Computed values

LDA predicts that CuCaP(11-20) surface (P63/mmc, No. 194) (8.0 Å thin film) has an E_vac − E_VBM of 3.89 eV.
HSE06@PBE predicts that Sn3PbO8(100) surface (Cmmm, No. 65) (10.2 Å thin film) has an E_vac − E_VBM of 8.44 eV.
r²SCAN predicts that ordered Sb2Se0.5Te2.5(010) surface (C2/m, No. 12) (8.5 Å thin film) has an E_vac − E_VBM of 4.89 eV.
r²SCAN predicts that a (110) surface slab of AgGaS2 (silver gallium disulfide) (approximately 8 Å thick, indexed in the ordered unit cell, with Te on the outermost S sites) has an E_vac − E_VBM of 5.80 eV.
PBE+D3(BJ) gives the (110) surface of AlN (aluminium nitride) (F-43m, No. 216) (7.8 Å thin film) an E_vac − E_VBM of 5.46 eV. Experimentally, AlN (P63mc) has an ionisation energy of 9.5 eV (air-exposed epitaxial film, unchanged after sputter and anneal, synchrotron ARUPS).
PBEsol predicts that a 2D slab of ordered Ge0.5Si0.5P has an E_vac − E_VBM of 5.73 eV.
PBEsol predicts that the (11-20) surface of KMgAs (P63mc) (6.7 Å film) has an E_vac − E_VBM of 3.79 eV.
PBE+D3(BJ) predicts that antifluorite dilithium selenide(110) surface (17.0 Å thin film) has an E_vac − E_VBM of 5.21 eV.
rSCAN gives Mg2CaSb2(10-11) surface (P-3m1, No. 164) (10.6 Å thin film) an E_vac − E_VBM of 5.18 eV.
HSE06 gives a 2D slab of GeSb2Se4 (R3m, No. 160) (thickness 1 layer) (remark: doubtful) an E_vac − E_VBM of 5.81 eV.
PBE+D3 gives theta-aluminum(III) oxide(001) surface (C2/m, No. 12) (10.9 Å thin film) an E_vac − E_VBM of 6.70 eV.
PBE predicts that ilmenite-type lithium metatantalate(11-20) surface (10.5 Å thin film) has an E_vac − E_VBM of 7.04 eV.
PBEsol predicts that a (10-10) surface slab of BP (boron monophosphide) (thickness ≈ 8 Å) has an E_vac − E_VBM of 5.11 eV.
PBE+D3(BJ) predicts that a 2D slab of IrTaS4 (Pmn21, No. 31) (thickness 1 layer) has an E_vac − E_VBM of 5.77 eV.
PBEsol gives the (010) surface of GaAl2Bi3 (Imm2) (20.2 Å film) an E_vac − E_VBM of 4.25 eV.
r²SCAN predicts that tellurium-I(0001) surface (6.0 Å thin film) has an E_vac − E_VBM of 5.90 eV. In experiments on Te (P3121), the ionisation energy is 4.9 eV (sum of gap and electron affinity).